Calculated properties

La₂YScS₆ (P2₁/c, monoclinic)
functional: r²SCAN
splitting of the top two valence bands: 0.12 eV

SrCl2F2 (C2/m)
functional: r²SCAN
splitting of the top two valence bands: 0.32 eV

TRHSe (Rb₃HSe₂O₈) (C2/m, monoclinic)
functional: r²SCAN
splitting of the top two valence bands: 0.01 eV

Pm3AuO6 (P-1)
functional: r²SCAN
splitting of the top two valence bands: 0.15 eV

C₁₄H₁₄ClNO₂S (P1̄, triclinic)
functional: r2SCAN+rVV10
splitting of the top two valence bands: 0.02 eV

C10H12N2OS2 (P-1)
functional: r2SCAN+rVV10
splitting of the top two valence bands: 0.06 eV

Sr₂H₂S (P3̄m1, trigonal)
functional: r²SCAN
splitting of the top two valence bands: 0.84 eV

Rb₃HSe (Pm3̄m, cubic)
functional: r2SCAN+rVV10
splitting of the top two valence bands: 0.00 eV

YAlO3 (R-3c)
functional: r²SCAN
splitting of the top two valence bands: 0.33 eV

YGe₂NbO₈ (I4̄m2, tetragonal)
functional: r²SCAN
splitting of the top two valence bands: 0.04 eV

C2H3KN4O4 (P21/c)
functional: r2SCAN+rVV10
splitting of the top two valence bands: 0.00 eV

AgCu₃Cl₄ (I4̄2m, tetragonal)
functional: r²SCAN
splitting of the top two valence bands: 0.00 eV

Cs₃Bi₃SnS₈ (R3̄m, rhombohedral)
functional: r2SCAN+rVV10
splitting of the top two valence bands: 0.00 eV

Cu₂ScGaO₄ (P3̄m1, trigonal)
functional: r²SCAN
splitting of the top two valence bands: 0.00 eV

SrCdIn₂Cl₆ (P4mm, tetragonal)
functional: r2SCAN+rVV10
splitting of the top two valence bands: 0.00 eV

CaAgP (F-43m)
functional: r²SCAN
splitting of the top two valence bands: 0.00 eV